Computed values

According to RPBE, Pd2CdIn2(01-11) in P-3m1, no. 164 (remark: on (01−11), S next to In and Pd, H to Pd) has a RPBE energy of H2S fragments coadsorbed on neighboring sites of -0.37 eV.